Computed values

r2SCAN gives an O atom (bonded to 3 Ga; 3.97 Å from the defect) at interstitial H (charge +1; as a hydroxyl; nearest metals Ga at 2.4 Å, Ga at 2.4 Å, Ga at 3.0 Å, Ga at 3.1 Å and In at 3.4 Å) in a-In-Ga-O (cation ratio In:Ga = 1:2) (remark: such values missed their lab check; a learned potential made the glass) a ¹⁷O quadrupolar coupling constant C_Q of 5.32 MHz and an asymmetry parameter of the nuclear quadrupole interaction of 0.83.
LAK on r2SCAN geometries gives an O atom (bonded to 2 Ga and 2 Zn; 3.07 Å from the defect) at an O vacancy (charge +2; the missing O was bonded to 2 Ga and 2 Zn; nearest metals Ga at 2.2 Å, Zn at 2.4 Å, Ga at 2.4 Å, Zn at 2.7 Å and Zn at 2.8 Å) in a-Ga-Zn-O (cation ratio Ga:Zn = 2:1) (remark: such values missed their lab check; a learned potential made the glass) a ¹⁷O quadrupolar coupling constant C_Q of -1.63 MHz.
LAK on r2SCAN geometries gives an O atom (bonded to 3 Ga; 2.39 Å from the defect) at interstitial H (charge +1; as a hydroxyl; nearest metals Ga at 2.4 Å, Ga at 2.5 Å, Ga at 2.6 Å, Ga at 2.8 Å and Ga at 3.1 Å) in a-In-Ga-O (cation ratio In:Ga = 1:5) (remark: such values missed their lab check; a learned potential made the glass; includes a lasting rearrangement of the glass) a ¹⁷O quadrupolar coupling constant C_Q of 5.64 MHz.
HSE06 on r2SCAN geometries predicts that an O atom (neighbours Zn at 1.92 Å (which has 4 O), In at 2.07 Å (4 O), In at 2.12 Å (6 O), Zn at 2.16 Å (3 O); 2.67 Å from the defect) at an O vacancy with one H 2.2 Å away (charge -1; as H on metal; the missing O was bonded to 1 In, 1 Ga and 2 Zn; the metals nearest to the vacant site are Ga at 1.7 Å, Zn at 1.8 Å, Zn at 2.3 Å, In at 2.4 Å and Zn at 2.9 Å) in amorphous phase of InGaZnO4 (3 K/ps quench) (remark: such values missed their lab check; a learned potential made the glass; metals trap two of the electrons, and in HSE06 such forms are almost never as stable as charge +1) has a ¹⁷O quadrupolar coupling constant C_Q of -2.95 MHz and an asymmetry parameter of the nuclear quadrupole interaction of 0.67.